Calculated properties

Task: estimate the rev-vdW-DF2 result for solid Zr(C8H14NO2)2(OtBu)2 (C8H14NO2 has SMILES CC1(C)COC(C(C)(C)[O-])=N1) (molecular crystal, space group P21/c, 4 formula units per primitive cell, an ordered model of a disordered crystal).
Answer: density 1.251 g/cm³ and lattice constant along the unique axis 18.765 Å

Q: What does rev-vdW-DF2 give for solid Ti(C18H15As)Cl4 (C18H15As has SMILES c1ccc([As](c2ccccc2)c2ccccc2)cc1) (molecular crystal, space group P21/c, 4 formula units per primitive cell)?
A: The density is 1.657 g/cm³ and the lattice constant along the unique axis is 11.362 Å.

Q: What does r²SCAN+rVV10 give for Al-doped m-HfO2 (P21/c), 6.25 cat% Al, with 1.56% compensating O vacancies (on a (111) polar-phase template at -1% epitaxial strain, in its own energetically favored orientation, one Hf30Al2O63 quasirandom configuration) (remark: the monoclinic phase is strongly distorted)?
A: The density is 9.780 g/cm³ and the effective polar phonon frequency is 288 cm-1.

Task: estimate the r²SCAN+rVV10 result for non-crystalline Nb2O5 (5 cells, 105 atoms per cell) (remark: a learned potential made the glass).
Answer: density 4.39 g/cm³

Q: What does r²SCAN+rVV10 give for monoclinic (P21/c) Hf0.5Zr0.5O2 with Sc on 6.25% of the cation sites and F on 3.12% of the anion sites (stress-free, one quasi-random Hf15Zr15Sc2O62F2 cell)?
A: The density is 7.736 g/cm³ and the effective polar phonon frequency is 349 cm-1.

Q: What does r²SCAN+rVV10 give for wurtzite Al0.67Sc0.33N with Be on 2.08% of the cation sites and O on 2.08% of the anion sites (stress-free, one quasi-random Al31Sc16BeN47O cell)?
A: The density is 3.376 g/cm³, the effective polar phonon frequency (perpendicular to c) is 612 cm-1 and the effective polar phonon frequency (along c) is 487 cm-1.

Task: estimate the r²SCAN+rVV10 result for iron-doped tetragonal HfO2 (space group P42/nmc) with Fe on 12.5% of its cation sites and compensating vacancies on 3.12% of its O sites (zero stress, one Hf28Fe4O62 special quasirandom structure (SQS)) (remark: the tetragonal cell is distorted, and is tetragonal only on average).
Answer: density 9.876 g/cm³ and effective polar phonon frequency 275 cm-1

Task: estimate the GGA-PBEsol result for randomly distributed substitutional Si on W sites in WSi2 (I4/mmm, #139) (5.8 defects per 100 lattice sites, i.e. 17% of the W sublattice).
Answer: density 8.68 g/cm³ and volume change from the perfect crystal with as many sites (uncertain by 0.5 points or more) 1.7 %

Q: What does r²SCAN+rVV10 give for Mg and Zr co-doped wurtzite GaN (16.7% and 16.7% of cation sites, respectively) ((0001) film, 0% epitaxial strain, one Ga32Mg8Zr8N48 SQS supercell)?
A: The density is 5.435 g/cm³, the effective polar phonon frequency (perpendicular to c) is 528 cm-1 and the effective polar phonon frequency (along c) is 450 cm-1.

Task: estimate the r²SCAN+rVV10 result for Sr-doped m-Hf0.5Zr0.5O2 (P21/c), 6.25 cat% Sr, with 3.12% compensating O vacancies (on a (111) polar-phase template at 0% epitaxial strain, in its own energetically favored orientation, one Hf15Zr15Sr2O62 quasirandom configuration) (remark: the monoclinic phase is strongly distorted).
Answer: density 7.567 g/cm³ and effective polar phonon frequency 296 cm-1